Computed values

rhombohedral Ti2WZrC4 [#166], (11-20) face, 6.2 Å thick layer by r2SCAN+rVV10 → electronic density of states near the Fermi level (within about 0.2 eV) 0.367 states/eV per atom
CuO [P42/mmc], (101) surface, 5.1 Å film by PBEsol → electronic density of states near the Fermi level (within about 0.2 eV) 0.656 states/eV per atom
monoclinic SnVS4 [#12] by LDA → electronic density of states near the Fermi level (within about 0.2 eV) 0.513 states/eV per atom, spin polarization around the Fermi energy 23.17 %, maximum local spin moment 0.404 Bohr magnetons
trigonal VSc2N3 [#164], (10-10) face, 7.9 Å thick layer by RPBE → electronic density of states near the Fermi level (within about 0.2 eV) 0.421 states/eV per atom
tetragonal TaTiC2 [#123], (110) face, 13.3 Å thick layer by LDA → electronic density of states near the Fermi level (within about 0.2 eV) 0.314 states/eV per atom
FeCo2 [P-3m1], (0001) surface, 6.2 Å film by optB88-vdW → electronic density of states near the Fermi level (within about 0.2 eV) 1.144 states/eV per atom, spin polarization around the Fermi energy -67.50 %, maximum local spin moment 2.496 Bohr magnetons
tetragonal NiLiO2 [#141] by PBEsol → electronic density of states near the Fermi level (within about 0.2 eV) 0.326 states/eV per atom
hexagonal AuLi2P [#194], (0001) face, 7.8 Å thick layer by PBEsol → electronic density of states near the Fermi level (within about 0.2 eV) 0.089 states/eV per atom
LaAg2Mg, slab model of the (110) surface, approximately 10 Å thick, indexed in the ordered unit cell, with Ca on the outermost La sites by PBEsol → electronic density of states near the Fermi level (within about 0.2 eV) 0.586 states/eV per atom
tetragonal Ru2VTa [#123], (110) face, 8.3 Å thick layer by PBE → electronic density of states near the Fermi level (within about 0.2 eV) 1.096 states/eV per atom
Hf4CN3 [C2/m], (010) surface, 4.8 Å film by PBEsol → electronic density of states near the Fermi level (within about 0.2 eV) 0.541 states/eV per atom
Fe2CoNi [P4/mmm] by PBE → electronic density of states near the Fermi level (within about 0.2 eV) 1.197 states/eV per atom, average Fermi velocity 2.748 10⁵ m/s, spin polarization around the Fermi energy 10.77 %, maximum local spin moment 2.232 Bohr magnetons